Formula, Symmetry, Method, Result
orthorhombic MnV2Si, #40, r2SCAN, magnetisation 0.13 T; spin polarisation at Fermi level 19 %
monoclinic V3Nb2As2, #12, r2SCAN, magnetisation 0.045 T; spin polarisation at Fermi level 4 %
tetragonal SnCo2FeN, #123, r2SCAN, magnetisation 0.22 T; spin polarisation at Fermi level 21 %
orthorhombic Al2EuSe2S2, #66, r2SCAN+rVV10, magnetisation 0.48 T
Cs2UCl5F, Cm, r2SCAN+U, magnetisation 0.077 T
cubic PtCa3Ba, #221, r2SCAN, magnetisation 0.031 T; spin polarisation at Fermi level -30 %
monoclinic Pt3Pd2Ni3, #12, r2SCAN, magnetisation 0.47 T; spin polarisation at Fermi level -49 %
monoclinic Ti2MnHg2S6, #12, r2SCAN+rVV10, magnetisation 0.13 T; spin polarisation at Fermi level -40 %